Calculated properties

* SiFCH₃* → SiCH₃* + F* on Si-terminated HfSi(210) (b < c < a): rev-vdW-DF2 Si-F distance in the transition state (breaking bond) 2.27 Å, magnitude of the transition state's imaginary frequency (rigid slab) 125 cm-1, net Bader charge on the adsorbate in the transition state -0.66 e, zero-point correction to the forward barrier -0.02 eV